First-principles data

[HSE06-D3(BJ)//r²SCAN+rVV10] (2×1)-reconstructed Si(100) surface with each dimer atom capped by a single I, etch step (*Si)2(*SiI)SiI + Cl2(g) → (*Si)2SiICl + *SiICl (Cl2 breaking the Si-Si dimer bond), 1.18 nm² cell (remark: not checked against measurements; includes the strain of a crowded layer): adsorption energy before reaction (negative if bound) = -0.23 eV, reaction energy (from the separated reactants to the product) = 0.06 eV, reaction energy (from the separated reactants to the product, at the best site found) = -0.41 eV
[transition-state theory on RPBE//r²SCAN+rVV10] β-Si3N4(0001) passivated by 6.0 NH2 and 6.0 NH per nm², etch step (*N)2(*NH)Si(NH2) + HCl(g) + H2O(g) → (*N)2(*NH)SiCl + H2O(g) + NH3(g) (HCl replacing NH2, with H2O as the proton's relay), 1.50 nm² cell (remark: r2SCAN+rVV10 missed its lab check on barriers; a higher saddle may lie on the way; the saddle covers only a later part of the step): log10 of the rate constant of crossing the barrier in s⁻¹ (from the adsorbed state, 25 °C) = -20.2, log10 of the rate constant of crossing the barrier in s⁻¹ (from the adsorbed state, 250 °C) = -5.6, log10 of the rate constant of crossing the barrier in s⁻¹ (from the adsorbed state, 600 °C) = 2.3
[r²SCAN] amorphous In-Ga mixed oxide with a molar In-to-Ga ratio of 1:5, O atom (bonded to 4 Ga; 3.89 Å from the defect) at interstitial H (charge +1; as a hydroxyl; nearest metals Ga at 2.4 Å, Ga at 2.5 Å, Ga at 2.9 Å, In at 3.0 Å and Ga at 3.1 Å) (remark: not checked against measurements; a learned potential made the glass; includes a lasting rearrangement of the glass; without the cell's charged background, about 0.2 eV higher per unit of positive charge; with the core hole its sign may differ): initial-state O 1s binding-energy shift (relative to its element's mean in the defect-free film) = 0.36 eV, initial-state O 1s binding-energy shift (relative to the same atom without the defect) = -0.04 eV
[HSE06 ΔSCF on r²SCAN geometries] amorphous Ga-Zn mixed oxide with a molar Ga-to-Zn ratio of 1:2, O atom (neighbours Ga at 1.91 Å (which has 4 O), Zn at 1.94 Å (4 O), Zn at 1.99 Å (3 O), Zn at 2.04 Å (4 O); 2.54 Å from the defect) at interstitial H (charge -1; as H on metal; nearest metals Zn at 1.7 Å, Zn at 1.7 Å, Zn at 2.6 Å, Ga at 2.7 Å and Zn at 2.7 Å) (remark: not checked against measurements; a learned potential made the glass; usually not the lowest form at this charge; without the cell's charged background, about 0.2 eV higher per unit of positive charge): core-level O 1s binding-energy shift (relative to its element's mean in the defect-free film) = -0.18 eV
[DFT-LDA] a bilayer of SnSSe (Se-Sn-S from the bottom) on ZrS2 in AbC CaB stacking, sites lettered from the bottom, anions in capitals, strained to a common lattice (remark: not checked against measurements): energy relative to AbC AbC stacking = 68.31 meV per unit cell, interlayer spacing between the facing atomic planes = 3.442 Å, electrostatic potential step (vacuum above minus below) = -74.6 mV
[HSE06 on r²SCAN geometries] Ge in Fd-3m, interstitial C at the Lomer edge dislocation, Burgers vector 1/2⟨110⟩, line along ⟨110⟩, glide plane (001), core structure: 5/7 ring, one defect per 16.1 Å of line (remark: the same calculation in r2SCAN missed its lab check in Si; may be much too strong, as the cell's other dislocations add to the shear; an electronic state is unsure; the crystal between the cell's cores is strongly sheared): binding energy to the dislocation (positive if they attract, Fermi level 12% of the way up the gap, charge 0 at the core and +1 in the bulk) = 1.63 eV, binding energy to the dislocation (positive if they attract, charge 0) = 1.86 eV
[HSE06 on r²SCAN+rVV10 geometries] monoclinic P21/c Hf0.5Zr0.5O2 with 3.12% cation-site Be doping and 1.56% of O sites vacant for charge compensation, clamped to the polar phase's (111) plane at -2% biaxial strain, in its own lowest orientation, one quasi-random Zr16Hf15BeO63 cell (remark: not checked against measurements; the monoclinic phase is strongly distorted): highest filled level relative to the polar Pca21 film's (aligned at the anions) = -0.05 eV, lowest empty level relative to the polar Pca21 film's (aligned at the anions) = 0.10 eV
[ωB97X-D3(BJ)] pre-reaction complex of the gas-phase ligand exchange Si(OCH3)4 + Zn(C2H5)2 → Si(CH2CH3)(OCH3)3 + Zn(C2H5)(CH3O), singlet: entropy at 298 K and 1 bar relative to the separated reactants = -172.0 J/(mol K), total Hirshfeld charge on the first reactant's atoms = 0.12 e
[harmonic transition-state theory on RPBE//rev-vdW-DF2] H transfer from adsorbed Si3H8 to the surface, leaving adsorbed SiH3SiHSiH3, on Si-terminated C54-TiSi2(111) already bearing 10.3 CH3 per square nanometer, 1.36 nm² cell (remark: the layer has a lower arrangement that the search missed; the surface itself rearranges; the layer rearranges into a lower form than its reference; may include a further rebuilding of the surface; the barrier may be too low, as DFT didn't follow the whole path): log10 of the reaction probability per collision from the gas (300 °C, if the layer doesn't block it) = -25.6
[transition-state theory on RPBE//r²SCAN+rVV10] non-crystalline SiO2 bearing 4.1 surface OH groups per nm², reaction (O)2Si(SiCl3)Cl* + H2O → (O)2Si(SiCl3)(OH)* + HCl (co-reactant's ligand exchange; following O-H* + Si2Cl6 → O-Si(SiCl3)Cl2* + HCl and then O-H* + O-Si(SiCl3)Cl2* → (O)2Si(SiCl3)Cl* + HCl; the grafted Si is bonded to two O of the surface; SiCl3 = trichlorosilyl), 1.45 nm² cell (remark: r2SCAN+rVV10 missed its lab check on barriers; a higher saddle may lie on the way; one patch of a glass that a learned potential made): log10 of the rate of crossing the barrier in s⁻¹ (from the gas at 1 Torr, per free site, 100 °C) = -8.6, log10 of the rate of crossing the barrier in s⁻¹ (from the gas at 1 Torr, per free site, 200 °C) = -6.5, log10 of the rate of crossing the barrier in s⁻¹ (from the gas at 1 Torr, per free site, 300 °C) = -5.2, log10 of the rate of crossing the barrier in s⁻¹ (from the gas at 1 Torr, per free site, 400 °C) = -4.2, log10 of the rate constant of crossing the barrier in s⁻¹ (from the adsorbed state, 100 °C) = -0.6, log10 of the rate constant of crossing the barrier in s⁻¹ (from the adsorbed state, 200 °C) = 1.9
[ωB97M-V/C-PCM//B3LYP-D4] aqueous cleavage of the Si-H bond of Si(OSiH3)(SiH3)2-H (a cluster model of silicon's native oxide) by HF with H3O⁺, 3 further explicit waters, etchant at 1 mol/L, its parts already together, associative path (remark: this method missed its lab check; the change with temperature is unreliable): log10 of the Eyring rate per bond in s⁻¹ (80 °C, 1 mol/L of preassociated etchant) = -3.3
[r²SCAN] amorphous Ga-Zn mixed oxide with a molar Ga-to-Zn ratio of 5:1, O atom (bonded to 2 Ga and 1 Zn; 2.68 Å from the defect) at interstitial H (charge +1; as a hydroxyl; nearest metals Ga at 2.5 Å, Ga at 2.6 Å, Ga at 3.1 Å, Ga at 3.4 Å and Ga at 3.5 Å) (remark: not checked against measurements; a learned potential made the glass; without the cell's charged background, about 0.2 eV higher per unit of positive charge; with the core hole its sign may differ): initial-state O 1s binding-energy shift (relative to its element's mean in the defect-free film) = -0.17 eV, initial-state O 1s binding-energy shift (relative to the same atom without the defect) = 0.15 eV